Relaxed structures from a DFT study of an O vacancy near the interface of SiO2 on Ge(001)

They can include metastable forms and reference structures, such as a clean host or a free molecule. Learned potentials proposed many of the starting structures, and made any amorphous part.

A periodic cell (Ge96H4O70Si30), relaxed in HSE06:
200
Lattice="11.3532 0 0 0 11.3532 0 -0.0758 -0.4005 28.642" pbc="T T T"
O 11.306 5.689 0.375
O 5.62 11.203 0.381
Ge 9.858 10.102 0.613
Ge 6.918 6.857 0.805
Ge 10.255 4.365 0.886
Ge 6.678 1.113 1.016
Ge 3.648 3.676 1.046
Ge 1.998 1.836 1.092
Ge 1.129 6.782 1.107
Ge 4.512 10.025 1.079
Ge 11.181 8.569 2.145
Ge 8.422 5.461 2.16
Ge 8.446 11.275 2.231
Ge 0.052 2.733 2.292
Ge 5.66 8.323 2.344
Ge 5.458 2.712 2.368
Ge 2.706 5.468 2.405
Ge 2.848 11.283 2.37
Ge 9.886 1.324 3.647
Ge 9.814 7.021 3.575
Ge 1.323 9.833 3.648
Ge 7.014 4.107 3.661
Ge 4.177 6.932 3.716
Ge 7.11 9.783 3.709
Ge 4.213 1.263 3.881
Ge 1.32 4.119 3.868
Ge 8.448 2.712 5.089
Ge 5.624 5.534 5.117
Ge 11.215 5.618 5.103
Ge 2.735 8.389 5.082
Ge 8.48 8.364 5.132
Ge 11.282 11.244 5.097
Ge 2.765 2.694 5.235
Ge 5.668 11.174 5.172
Ge 9.828 4.168 6.522
Ge 1.325 6.986 6.539
Ge 7.025 6.965 6.537
Ge 4.168 9.779 6.531
Ge 9.888 9.803 6.539
Ge 1.319 1.278 6.582
Ge 7.065 1.284 6.554
Ge 4.212 4.133 6.577
Ge 11.258 2.745 7.939
Ge 5.59 8.368 7.942
Ge 5.625 2.697 7.976
Ge 2.76 5.557 7.953
Ge 8.424 5.553 7.974
Ge 11.287 8.399 7.986
Ge 2.755 11.205 7.963
Ge 8.464 11.214 7.963
Ge 4.182 1.269 9.378
Ge 9.866 1.313 9.356
Ge 1.343 4.13 9.381
Ge 7.029 4.125 9.401
Ge 4.184 6.964 9.375
Ge 9.85 6.968 9.399
Ge 1.343 9.816 9.412
Ge 7 9.799 9.358
Ge 11.269 -0.076 10.793
Ge 2.757 2.683 10.796
Ge 8.445 2.684 10.795
Ge 5.593 5.54 10.797
Ge 11.282 5.544 10.81
Ge 2.784 8.392 10.787
Ge 8.412 8.404 10.795
Ge 5.589 11.2 10.803
Ge 7.028 1.254 12.209
Ge 4.194 4.09 12.199
Ge 9.875 4.076 12.213
Ge 1.368 6.993 12.19
Ge 6.987 6.986 12.219
Ge 9.803 9.889 12.182
Ge 1.338 1.29 12.265
Ge 4.163 9.801 12.254
Ge 8.432 5.523 13.545
Ge 11.289 8.512 13.499
Ge 5.624 2.655 13.614
Ge 2.779 5.521 13.575
Ge 2.718 -0.165 13.697
Ge 8.386 -0.131 13.719
Ge 11.264 2.676 13.714
Ge 5.558 8.38 13.687
Ge 9.923 6.994 14.787
Ge 7.057 4.096 14.987
Ge 4.165 1.267 15.055
Ge 1.319 4.199 15.05
Ge 4.114 6.953 15.07
Ge 9.828 1.26 15.183
Ge 1.294 9.775 15.151
Ge 6.953 9.765 15.161
Ge 0.381 6.176 16.174
Ge 2.998 2.986 16.314
Ge 5.442 5.318 16.321
Ge 2.224 7.852 16.332
Ge 8.684 8.425 16.271
Ge 8.778 3.092 16.392
Ge 5.521 -0.116 16.546
H 9.869 4.155 16.531
Ge 10.953 10.905 16.598
O 4.177 4.199 16.816
O 9.871 9.553 16.893
O 6.646 0.972 17.371
O 10.895 6.055 17.737
O 8.282 7.493 17.709
O 6.307 5.716 17.822
H 2.531 8.145 17.798
O 4.574 10.454 17.848
O 2.391 2.344 17.858
O 8.331 2.779 18.08
O 5.825 8.215 18.116
O 11.19 -0.025 18.314
Si 6.925 7.072 18.452
Si 7.025 1.977 18.58
O 5.823 2.991 18.904
O 1.099 4.394 18.867
Si 5.171 9.424 18.955
Si 2.196 3.265 19.172
Si 0.123 5.629 19.175
O 3.534 4.078 19.531
O 8.881 10.526 19.475
Si 10.482 10.713 19.644
O 0.879 6.904 19.832
O 6.304 10.124 19.838
O 4.08 8.79 19.945
O 7.314 1.19 19.953
O 11.052 9.248 20.002
Si 5.007 3.75 20.052
O 10.298 5.153 20.15
O 7.237 6.982 20.055
Si 7.569 10.988 20.285
O 1.793 2.348 20.444
O 5.609 5.144 20.531
Si 0.556 8.165 20.796
O 10.74 0.346 20.903
O 9.685 2.742 21.089
Si 6.876 5.862 21.178
Si 9.594 4.334 21.33
O 8.056 4.784 21.348
O 1.919 8.871 21.308
O 4.918 2.848 21.386
Si 3.446 8.355 21.359
O 3.4 6.736 21.525
Si 10.388 1.541 21.922
O 1.75 4.482 21.91
O 7.738 10.82 21.87
Si 1.689 2.835 21.992
O 11.187 7.584 22.128
Si 2.754 5.626 22.525
O 0.376 2.138 22.602
O 4.251 9.058 22.572
O 6.499 6.415 22.661
O 10.322 4.617 22.752
O 2.918 2.387 22.941
Si 4.329 3.185 22.856
O 9.411 1.029 23.115
O 3.988 4.757 23.136
Si 8.005 0.235 23.275
O 4.941 0.149 23.448
O 1.864 6.496 23.564
Si 0.474 7.348 23.602
O 5.459 2.682 23.875
Si 4.421 10.029 23.856
Si 6.031 1.177 24.094
Si 9.942 5.168 24.217
O 8.363 5.407 24.166
Si 7.088 6.368 24.178
O 0.735 8.804 24.234
O 8.069 10.411 24.403
O 10.764 6.528 24.491
O 7.58 7.852 24.53
O 2.981 10.214 24.55
O 5.559 9.445 24.861
Si 7.153 9.286 25.117
Si 1.73 9.514 25.274
O 10.218 4.136 25.433
O 6.153 5.793 25.391
O 6.107 1.024 25.724
O 8.275 2.455 26.043
O 2.333 8.358 26.23
O 0.879 10.581 26.156
Si 9.184 3.684 26.593
H 9.618 7.856 26.645
Si 6.834 2.079 26.708
O 7.526 9.295 26.7
O 5.974 3.469 26.765
Si 6.525 4.999 26.774
O 8.15 4.907 26.945
Si 8.648 8.491 27.561
Si 2.47 8.34 27.83
Si 0.845 10.853 27.757
O 9.905 3.219 27.952
O 1.681 0.846 28.062
O 5.929 5.739 28.094
O 7.119 1.502 28.172
H 3.932 3.62 28.249
O 3.965 8.721 28.276
O 2.008 6.902 28.357
O 1.501 9.513 28.442
O 10.764 -0.357 28.481
O 8.016 7.448 28.597

A periodic cell (Ge192H8O141Si60, charge +2), relaxed in HSE06:
401
Lattice="11.3532 11.3532 0 -11.3532 11.3532 0 -0.0758 -0.4005 28.642" pbc="T T T"
O -0.008 17.034 0.337
O -0.024 5.701 0.365
O -5.712 11.228 0.362
O 5.636 11.221 0.356
Ge -1.509 10.111 0.663
Ge 9.828 10.104 0.655
Ge -4.425 6.86 0.806
Ge -4.398 18.227 0.791
Ge -1.073 4.379 0.887
Ge -1.063 15.721 0.868
Ge -6.838 10.048 1.048
Ge 4.512 10.049 1.033
Ge 6.688 12.467 1.035
Ge 3.662 15.037 1.04
Ge 3.645 3.677 1.052
Ge 1.143 6.784 1.125
Ge -4.663 12.446 1.103
Ge -9.361 13.191 1.105
Ge 2.008 13.197 1.099
Ge 1.145 18.129 1.112
Ge -2.904 16.821 2.148
Ge -0.175 19.914 2.145
Ge -2.915 5.465 2.16
Ge -0.171 8.565 2.163
Ge 0.052 2.733 2.304
Ge -5.705 8.328 2.322
Ge 5.662 8.342 2.305
Ge -2.905 11.249 2.302
Ge 8.44 11.279 2.272
Ge 0.06 14.079 2.295
Ge 2.722 5.468 2.42
Ge -8.505 11.284 2.369
Ge 2.855 11.286 2.364
Ge -5.896 14.086 2.384
Ge 5.465 14.076 2.37
Ge 2.721 16.814 2.412
Ge -1.543 7.023 3.584
Ge 1.332 9.841 3.646
Ge -1.534 18.374 3.579
Ge 1.325 21.183 3.642
Ge 4.2 6.943 3.702
Ge -4.263 9.755 3.733
Ge 7.099 9.775 3.714
Ge -1.454 12.681 3.665
Ge 9.891 12.682 3.661
Ge -4.318 15.473 3.654
Ge 7.024 15.466 3.659
Ge 4.181 18.29 3.714
Ge 1.326 4.12 3.874
Ge -7.141 12.618 3.884
Ge 4.219 12.621 3.877
Ge 1.324 15.473 3.87
Ge -0.135 5.621 5.109
Ge 2.747 8.393 5.075
Ge -0.055 11.245 5.108
Ge 11.293 11.244 5.099
Ge -2.9 14.07 5.097
Ge 8.453 14.071 5.099
Ge -5.716 16.892 5.113
Ge 5.631 16.889 5.117
Ge -0.132 16.973 5.109
Ge -2.875 19.713 5.136
Ge 2.738 19.745 5.083
Ge -2.876 8.351 5.152
Ge -5.69 11.175 5.181
Ge 5.668 11.177 5.175
Ge -8.585 14.048 5.241
Ge 2.771 14.047 5.235
Ge -1.517 4.17 6.526
Ge -4.323 6.952 6.55
Ge 1.335 6.988 6.532
Ge -7.183 9.777 6.536
Ge -1.458 9.801 6.535
Ge 4.177 9.779 6.531
Ge -1.517 15.523 6.525
Ge -4.317 18.311 6.54
Ge 1.33 18.341 6.54
Ge -1.458 21.154 6.53
Ge 1.329 1.274 6.584
Ge -4.284 12.635 6.554
Ge 1.335 12.631 6.587
Ge 7.071 12.633 6.554
Ge -7.13 15.487 6.57
Ge 4.219 15.485 6.575
Ge -0.086 2.74 7.94
Ge 2.77 5.556 7.949
Ge -5.759 8.364 7.947
Ge 5.598 8.363 7.942
Ge -0.086 14.094 7.941
Ge -2.919 5.545 7.987
Ge -0.057 8.396 7.987
Ge -8.593 11.202 7.971
Ge -2.88 11.211 7.964
Ge 2.767 11.2 7.968
Ge 8.474 11.208 7.964
Ge 5.635 14.049 7.98
Ge -5.721 14.051 7.978
Ge -2.918 16.904 7.982
Ge 2.768 16.91 7.954
Ge -0.062 19.753 7.99
Ge 1.358 4.123 9.373
Ge -1.491 6.964 9.398
Ge 4.193 6.959 9.374
Ge -4.342 9.793 9.353
Ge 1.355 9.811 9.412
Ge 7.014 9.786 9.353
Ge -7.164 12.621 9.376
Ge 4.196 12.616 9.377
Ge -1.477 12.66 9.354
Ge 9.874 12.662 9.354
Ge -4.315 15.475 9.401
Ge 1.352 15.48 9.375
Ge 7.038 15.473 9.409
Ge -1.495 18.323 9.402
Ge 4.19 18.314 9.379
Ge 1.349 21.169 9.418
Ge -0.081 -0.078 10.801
Ge 2.769 2.682 10.802
Ge -0.055 5.534 10.804
Ge 5.603 5.537 10.801
Ge -8.564 8.389 10.795
Ge -2.936 8.394 10.795
Ge 2.794 8.385 10.791
Ge 8.415 8.395 10.809
Ge -5.753 11.195 10.797
Ge 5.606 11.185 10.798
Ge -0.075 11.268 10.796
Ge -2.891 14.039 10.793
Ge 2.772 14.036 10.789
Ge 8.461 14.033 10.801
Ge -0.058 16.897 10.806
Ge 5.601 16.892 10.805
Ge -1.456 4.073 12.214
Ge 4.212 4.086 12.204
Ge -4.356 6.981 12.231
Ge 1.381 6.975 12.184
Ge 6.994 6.968 12.237
Ge -7.17 9.796 12.249
Ge 4.191 9.783 12.249
Ge -1.538 9.868 12.175
Ge 9.804 9.888 12.184
Ge -4.312 12.605 12.186
Ge 1.357 12.638 12.249
Ge 7.04 12.595 12.193
Ge -1.462 15.433 12.21
Ge 4.2 15.441 12.2
Ge 1.373 18.339 12.191
Ge 1.345 1.292 12.266
Ge -0.067 8.471 13.498
Ge -0.071 19.851 13.495
Ge -2.916 5.499 13.552
Ge 2.799 5.521 13.579
Ge -5.701 13.999 13.613
Ge 5.63 13.986 13.598
Ge -2.915 16.85 13.571
Ge 2.791 16.878 13.579
Ge -0.077 2.675 13.729
Ge -5.783 8.381 13.703
Ge 5.571 8.364 13.711
Ge -8.613 11.19 13.686
Ge -2.958 11.222 13.688
Ge 2.752 11.188 13.675
Ge 8.389 11.229 13.72
Ge -0.059 14.037 13.694
Ge -1.433 6.958 14.814
Ge -1.446 18.344 14.802
Ge -4.29 4.056 14.977
Ge -7.176 12.634 15.042
Ge -4.276 15.411 15.03
Ge 1.337 4.211 15.056
Ge 4.132 6.925 15.102
Ge 1.351 9.737 15.088
Ge -4.376 9.789 15.149
Ge -1.499 12.608 15.118
Ge 4.173 12.622 15.051
Ge 1.324 15.564 15.055
Ge 4.13 18.298 15.087
Ge 1.32 21.116 15.112
Ge 6.963 9.774 15.157
Ge 9.825 12.623 15.183
Ge 0.386 6.165 16.207
Ge 0.372 17.539 16.174
Ge 3.042 3.013 16.314
Ge 2.238 7.844 16.344
Ge -2.652 8.444 16.263
Ge 3.022 14.357 16.309
Ge 5.461 16.637 16.314
Ge 2.229 19.206 16.325
Ge -2.661 19.805 16.286
Ge -2.593 3.075 16.433
Ge 5.463 5.283 16.371
Ge -2.537 14.376 16.42
Ge -0.342 10.889 16.463
Ge 10.99 10.904 16.529
Ge -5.836 11.244 16.537
Ge 5.526 11.24 16.543
H -1.506 4.144 16.584
H -1.462 15.451 16.604
O -1.4 9.531 16.837
O 4.205 15.538 16.887
O -1.435 20.907 16.875
O 4.252 4.136 16.97
O 6.658 12.31 17.378
O -4.798 12.292 17.522
O -0.478 17.444 17.742
O 2.405 2.339 17.838
O -4.929 5.661 17.774
O -0.419 5.989 17.792
O -3.108 7.628 17.758
H 2.525 8.182 17.807
O -6.818 10.396 17.785
O 2.4 13.707 17.849
O -4.964 17.059 17.834
O -3.114 18.976 17.772
H 2.507 19.51 17.796
O 4.577 10.476 17.858
O -3.064 2.783 18.123
O -5.669 8.075 18.082
O 5.687 8.149 18.119
O -2.896 13.936 18.116
O -0.083 -0.001 18.232
O -0.106 11.354 18.186
Si -4.447 7.054 18.425
Si 6.888 7.111 18.46
Si 7.012 13.284 18.617
Si -4.226 13.24 18.684
O 1.485 4.616 18.817
O 1.167 15.826 18.802
Si -6.256 9.342 18.869
Si 5.153 9.424 18.948
O 5.767 14.228 18.997
Si 2.18 14.63 19.145
Si 2.257 3.246 19.152
Si 0.246 5.579 19.194
O -2.433 10.41 19.246
O -5.268 14.347 19.178
Si 0.113 16.981 19.157
O 8.947 10.571 19.378
Si -0.842 10.704 19.455
Si 10.545 10.749 19.549
O -5.043 9.988 19.719
O 3.518 15.342 19.672
O 3.656 3.638 19.834
O 6.385 10.037 19.767
O 0.823 6.9 19.934
O -7.34 8.834 19.935
O -0.25 9.292 19.925
O 0.824 18.237 19.898
O -0.266 20.624 19.91
O -4.164 7.008 20.04
O 4.05 8.896 19.993
O -3.946 12.359 20.036
O 7.316 12.476 19.976
O -0.822 4.825 20.126
O 7.171 7.071 20.077
Si -3.729 10.775 20.089
Si 5.009 15.026 20.15
O -1.056 16.394 20.093
Si 7.631 10.921 20.231
O 1.492 2.443 20.333
Si -6.175 15.057 20.264
O 1.61 13.735 20.376
O 5.659 16.436 20.503
O -5.824 16.587 20.536
O -0.74 11.727 20.728
O -0.507 0.375 20.802
Si 0.517 8.213 20.807
Si 0.494 19.546 20.785
Si -4.449 5.841 21.134
O -1.888 14.097 21.136
Si -4.547 17.307 21.187
O -1.783 2.637 21.275
Si -1.707 4.248 21.334
O -3.181 4.866 21.251
Si -7.97 8.347 21.323
Si -1.843 15.717 21.302
O -3.354 16.232 21.314
O 1.865 20.217 21.348
Si 3.412 8.419 21.384
O 1.871 8.901 21.361
O 3.367 6.791 21.523
O 3.365 18.089 21.487
O 4.953 14.231 21.559
O -3.471 10.373 21.691
O 7.863 10.66 21.8
Si -1.026 12.905 21.762
O -6.044 14.378 21.761
Si -0.902 1.444 21.934
Si 1.595 2.908 21.875
O 1.697 4.549 21.872
Si 1.561 14.238 21.915
O 1.621 15.881 21.859
O -0.313 7.745 22.129
O -0.301 19.04 22.11
Si 2.648 5.72 22.502
O -7.129 9.06 22.544
O 0.248 13.505 22.518
Si 2.635 17.015 22.476
O 0.392 2.152 22.614
O -4.86 6.359 22.63
O 4.204 9.086 22.622
O -0.994 4.637 22.742
O 6.427 6.446 22.691
O -8.425 13.765 22.658
O -1.095 15.997 22.709
O 2.765 13.768 22.862
Si 4.168 14.577 22.931
Si -7.127 14.673 22.913
Si -2.908 10.959 23.011
O -1.929 12.167 22.991
O 9.67 12.029 23.122
O 3.841 4.851 23.212
Si 8.175 11.431 23.181
O 3.826 16.152 23.153
O 7.171 12.677 23.396
O 1.733 6.596 23.501
O 1.753 17.927 23.479
Si 0.344 7.437 23.588
O -6.452 11.463 23.599
O 4.859 11.509 23.561
Si 0.357 18.759 23.566
Si -7.029 9.905 23.889
Si 4.343 10.029 23.93
O -3.008 5.358 24.131
Si -4.283 6.304 24.146
O 5.065 14.072 24.146
O -3.054 16.752 24.143
Si -1.422 5.162 24.201
Si 5.795 12.639 24.231
Si -1.473 16.535 24.18
Si -4.331 17.714 24.206
O 0.634 20.196 24.24
O 0.589 8.88 24.259
O -3.491 10.423 24.347
O -6.441 14.068 24.286
O 7.942 10.382 24.38
O -0.694 6.581 24.467
O -3.813 7.834 24.463
O -0.676 17.906 24.459
O 7.489 7.829 24.627
O -8.443 10.201 24.562
O 2.882 10.212 24.578
Si -6.113 12.592 24.625
O -5.886 9.369 24.903
O 5.462 9.422 24.938
Si -4.3 9.182 25.15
Si 7.061 9.286 25.168
Si -9.728 9.508 25.302
Si 1.624 9.535 25.307
O -1.118 4.15 25.42
O -5.201 5.783 25.386
O -1.165 15.472 25.363
O -5.255 17.059 25.392
O 6.095 12.379 25.802
O -5.273 12.321 25.905
O -3.063 13.757 26.044
O 8.304 13.809 26.064
O 2.207 8.351 26.235
O -10.521 10.609 26.173
O 0.785 10.61 26.186
O 2.26 19.706 26.225
Si -2.147 3.694 26.593
H -1.726 7.925 26.625
Si -2.146 15.025 26.567
H -1.711 19.372 26.6
O -3.827 9.305 26.671
O 7.487 9.352 26.732
Si -4.809 4.997 26.784
Si -4.43 13.438 26.845
Si 6.878 13.43 26.754
O -5.354 14.769 26.821
O 6.015 14.82 26.804
Si -4.833 16.329 26.796
O -3.18 4.929 26.918
O -3.209 16.22 26.902
Si -2.687 8.517 27.581
Si 8.639 8.541 27.553
Si 2.433 8.367 27.831
Si -10.547 10.864 27.785
Si 0.8 10.877 27.792
Si 2.455 19.714 27.83
O -1.414 3.245 27.946
O -1.417 14.581 27.916
O 5.938 5.701 28.114
O -5.412 5.756 28.083
O -9.687 12.2 28.066
O 1.652 12.215 28.069
O -7.401 8.817 28.196
O 3.934 8.802 28.2
O 7.188 12.858 28.211
H 3.935 14.985 28.242
H 3.914 3.624 28.252
O -4.119 12.823 28.259
O 2.041 6.925 28.393
O -9.889 9.512 28.439
O 2.062 18.274 28.389
O -3.352 7.444 28.547
O 1.454 9.526 28.453
O -0.631 11.023 28.521
O 10.73 11.001 28.507
O -3.316 18.717 28.456
